LDA run on TaNb₂N₃ (Amm2) finished: density of states within about 0.4 eV of the Fermi energy = 0.203 states/eV per atom